DFT results

BaAg$_{2}$GaF$_{8}$ (P$\bar{1}$)
functional: r²SCAN
electrons per atom (filled shells, Ag 4d): 9.6
band centre from the valence band top (filled shells, Ag 4d): -1.84 eV
electrons per atom (filled shells, Ba 5p): 5.9
band centre from the valence band top (filled shells, Ba 5p): -10.59 eV
electrons per atom (filled shells, Ga 4s): 0.4
band centre from the valence band top (filled shells, Ga 4s): -6.86 eV

MnPtAl (P6$_{3}$/mmc)
functional: r²SCAN
absorption of a small sphere in water (400 to 700 nm): 21 μm²/μm³
absorption of a small sphere in water (700 to 1350 nm): 6.7 μm²/μm³

PuNi3-type GdCo$_{3}$
functional: r²SCAN
mean Bader basin volume (Gd): 16.5 Å³
mean Bader basin volume (Co): 14.3 Å³

Ca$_{2}$Zn$_{3}$Ga (Cm)
functional: r²SCAN
bulk modulus: 52 GPa